{"compound": "In5AgY", "space_group": "P4/mmm", "system": "copper at the silver position, 1 of 4 replaced", "method": "DFT-r2SCAN", "a-axis length [Å]": 4.776, "cell length c [Å]": 7.430, "average bond length at the dopant site (8 nearest neighbors) [Å]": 2.771, "relative variation of the volume per atom [%]": -1.521}
{"compound": "Cu3Au5", "space_group": "P4/mmm", "method": "DFT-PBEsol", "near-Fermi-level density of states (DOS, window half-width ≈ 0.2 eV) [states/eV per atom]": 0.306}
{"compound": "Ga7InTe3Se5", "space_group": "P3m1", "method": "DD-RSH-CAM", "computed widest gap in the density of states around E_F [eV]": 1.313, "computed E_gap (HOMO-LUMO) [eV]": 1.313}
{"compound": "(110)-oriented Ga2AgSc8 surface", "space_group": "C2/m", "system": "4.4-Å-thick slab", "method": "PET-OMAD-S (machine-learned potential)", "surface energy per unit area [J/m^2]": 1.14}
{"compound": "SnPd6Mg5", "space_group": "P2/m", "system": "gold at the palladium position (next to 7 Mg, 6 Pd and 1 Sn), 1 of 12 replaced", "method": "r²SCAN+D3(BJ)+SOC", "near-Fermi-level density of states (DOS, window half-width ≈ 0.4 eV) [states/eV per atom]": 0.355}
{"compound": "ZnAuPdSc", "space_group": "F-43m", "system": "neutral antisite scandium on the palladium sublattice, 32-site supercell, all Δμ = 0 relative to the elemental phases", "method": "DFT-r2SCAN", "formation enthalpy [eV]": 1.43}
{"compound": "SnHfS4", "space_group": "P2_1/m", "method": "SevenNet-0+D3(BJ) (machine-learned potential)", "bulk modulus K [GPa]": 39}
{"compound": "AgMg2BaSi", "space_group": "I4mm", "system": "neutral antisite silicon on the silver sublattice, 25-atom simulation cell", "method": "DFT-r2SCAN", "near-Fermi-level density of states (DOS, window half-width ≈ 0.4 eV) [states/eV per atom]": 0.358}
{"compound": "Sn2Pt9Mn", "space_group": "P4/mmm", "system": "neutral platinum vacancy (site 1 of 4), 24-site supercell, all Δμ = 0 relative to the elemental phases", "method": "DFT-r2SCAN", "formation enthalpy [eV]": 2.08}
{"compound": "(100)-oriented Co2GdB2C surface", "space_group": "I4/mmm", "system": "7.0-Å-thick slab", "method": "DFT-PBEsol", "mean nearest-neighbor separation [Å]": 1.818, "slab thickness between the outermost nuclei [Å]": 5.550, "shortest nearest-neighbor distance [Å]": 1.461}
{"compound": "chalcopyrite silver indium ditelluride", "system": "yttrium at the silver position, 1 of 8 replaced", "method": "DFT-PBEsol", "remark": "doubtful", "energy of substitution [eV]": -0.61}
{"compound": "Al4CoRu3", "space_group": "P4/mmm", "system": "platinum at the cobalt position, 1 of 4 replaced", "method": "DFT (LDA)", "remark": "doubtful: it includes the strain energy of another functional's geometry", "energy of substitution [eV]": -1.06}
{"compound": "MoTaSe3Te", "space_group": "Cm", "method": "r²SCAN+D3(BJ)", "ΔH_f [eV atom⁻¹]": -0.72}
{"compound": "Cu4Pt", "space_group": "I4/m", "method": "PET-OMAD-S (machine-learned potential)", "remark": "without LO-TO splitting", "highest-frequency Γ mode without LO–TO splitting [cm^-1]": 223}
{"compound": "(0001)-oriented In4Rh3 surface", "space_group": "R-3m", "system": "7.2-Å-thick slab", "method": "DFT-r2SCAN", "mean nearest-neighbor separation [Å]": 2.731, "slab thickness between the outermost nuclei [Å]": 5.550, "shortest nearest-neighbor distance [Å]": 2.697}
{"compound": "GaAlZr6N2", "space_group": "Amm2", "method": "DFT-r2SCAN", "ΔH_f [eV atom⁻¹]": -1.17}
{"compound": "Ga2AuPtLa", "space_group": "P4/nmm", "method": "DFT-HSE06", "computed band gap E_g [eV]": 0.00}
{"compound": "Zn4Cd2S5Se", "space_group": "Cm", "system": "neutral antisite selenium on the sulfur sublattice (site 4 of 5), 36-atom simulation cell", "method": "DFT (LDA)", "computed widest gap in the density of states around E_F [eV]": 0.969, "computed E_gap (HOMO-LUMO) [eV]": 0.969}
{"compound": "Hf2GeSb", "space_group": "P6_3/mmc", "system": "neutral antisite germanium on the hafnium sublattice, 32-site supercell, all Δμ = 0 relative to the elemental phases", "method": "DFT-r2SCAN", "remark": "doubtful", "formation enthalpy [eV]": 3.41}
{"compound": "(100)-oriented Fe4LuGe2 surface", "space_group": "P4_2/mnm", "system": "3.5-Å-thick slab", "method": "DFT-HSE06", "computed band gap E_g [eV]": 0.00}
{"compound": "AlRh2Ta", "space_group": "I4/mmm", "system": "neutral aluminum vacancy, 32-site supercell, all Δμ = 0 relative to the elemental phases", "method": "DFT-PBEsol", "formation enthalpy [eV]": 2.40}
{"compound": "Hf3Te2", "space_group": "I4/mmm", "system": "bismuth at the hafnium position (13-fold site), 1 of 15 replaced", "method": "DFT-r2SCAN", "near-Fermi-level density of states (DOS, window half-width ≈ 0.4 eV) [states/eV per atom]": 0.497}
{"compound": "Be2LiNaAs2", "space_group": "P-3m1", "method": "DFT-HSE06", "computed minimum direct band gap [eV]": 2.529}
{"compound": "(100)-oriented InPd2Y2 surface", "space_group": "P4/mbm", "system": "15.3-Å-thick slab", "method": "r²SCAN-L", "near-Fermi-level density of states (DOS, window half-width ≈ 0.2 eV) [states/eV per atom]": 0.611}
{"compound": "cobalt monosilicide (CoSi)", "space_group": "P2_1/c", "system": "(100) slab, 7.6-Å-thick slab", "method": "DFT-r2SCAN", "computed band gap E_g [eV]": 0.00}
{"compound": "(100)-oriented Ag2Au4Pd5 surface", "space_group": "P-1", "system": "4.8-Å-thick slab", "method": "DFT-PBEsol", "surface energy per unit area [J/m^2]": 1.75}
{"compound": "Cu5Pd2Rh", "space_group": "I4/mmm", "method": "DFT-PBEsol", "bulk modulus K [GPa]": 190}
{"compound": "AgNiS4", "space_group": "P2/c", "system": "neutral antisite nickel on the silver sublattice, 24-site supercell, all Δμ = 0 relative to the elemental phases", "method": "AM05", "remark": "doubtful: it includes the strain energy of another functional's geometry", "formation enthalpy [eV]": -0.01}
{"compound": "Cu3Pt", "space_group": "Pm-3m", "system": "neutral platinum vacancy, 32-atom cell, Cu-rich growth conditions", "method": "DFT-r2SCAN", "formation enthalpy [eV]": 1.40}
{"compound": "Pt2Nb3Ta3", "space_group": "R32", "system": "neutral niobium vacancy, 32-atom simulation cell", "method": "DFT-HSE06", "near-Fermi-level density of states (DOS, window half-width ≈ 0.4 eV) [states/eV per atom]": 0.659}
{"compound": "TiZr2HfN4", "space_group": "I-4m2", "method": "PBEsol+DMFT", "largest screened d-shell local moment in the paramagnetic phase [μB]": 0.190, "maximum short-time (τ = 0) d-shell moment [μB]": 1.453}
{"compound": "Hf5ScN5", "space_group": "P-1", "system": "oxygen at the nitrogen position (site 2 of 3), 1 of 15 replaced", "method": "DFT-HSE06", "near-Fermi-level density of states (DOS, window half-width ≈ 0.4 eV) [states/eV per atom]": 0.264}